Simulation summary

Crystal, Space group, Theory, Remark, Alloy formation enthalpy from the Pmmn parent compounds CaZnO2 and CaZnS2 [meV per atom]
Ca2Zn2S3O, Pmm2, WC, doubtful: the cell and its end members may not have kept one structure, 113.1